When L12 PdCu3 is calculated with r2SCAN+SOC, the formation enthalpy is -0.10 eV per atom.